First-principles data

Mg2Cu3P (magnesium copper phosphide) (space group P63/mmc, hexagonal), (10-10) facet, 12.9-Å-thick slab; HSE; vacuum work function: 3.71 eV
CaCo2As2 (calcium cobalt arsenide) (space group P4/nmm, tetragonal), (100) facet, 4.0-Å-thick slab; optPBE-vdW; vacuum work function: 3.93 eV
Zr2PtGe, (010) film, about 8 Å thick (on the ordered crystal's own axes), with Ag for the outermost Pt; HSE; vacuum work function: 3.62 eV
Ti3Nb2Ru5 (space group P2/m), (110) surface, 5.6 Å film; HSE; vacuum work function: 3.73 eV
Pd3Te2 (palladium telluride) (space group Cmcm, orthorhombic), (100) facet, 3.9-Å-thick slab; BEEF-vdW; vacuum work function: 4.75 eV
V3W2Mo3 intermetallic (space group Immm, orthorhombic), (100) facet, 4.6-Å-thick slab; HISS; vacuum work function: 3.97 eV
KPtF6 (space group R-3), (11-20) surface, 3.7 Å film; N12; vacuum work function: 8.37 eV
silicon telluride, 2D slab; HISS; vacuum work function: 5.07 eV
SrRh2Sn2 (space group I4/mmm), (100) surface, 6.6 Å film; HSE; vacuum work function: 3.73 eV
(001)-oriented CsTlTeSe2 surface (space group C2/m, monoclinic), 9.0-Å-thick slab; DFT-LDA (remark: doubtful); vacuum work function: 3.82 eV
(11-20)-oriented HfWSi2C4 surface (space group P3m1, trigonal), 4.8-Å-thick slab; r²SCAN; vacuum work function: 3.98 eV
Hf2CuZn6 intermetallic (space group P-3m1, trigonal), (0001) facet, 11.1-Å-thick slab; r²SCAN; vacuum work function: 4.56 eV
HfTiN (hafnium titanium nitride) (space group P3m1, trigonal), (11-20) facet, 6.2-Å-thick slab; GGA-PBEsol; vacuum work function: 3.19 eV
AgIn5 intermetallic, slab cut parallel to the (110) plane, approximately 9 Å thick, with Cd on the outermost In sites; vdW-DF2; vacuum work function: 3.98 eV
(010)-oriented HfNb3C2N2 surface (space group Cm, monoclinic), 7.7-Å-thick slab; optB88-vdW; vacuum work function: 4.18 eV
HfNi2Te3 (hafnium nickel telluride) (space group C2/m, monoclinic), (001) facet, 14.2-Å-thick slab; GGA-PBEsol; vacuum work function: 4.63 eV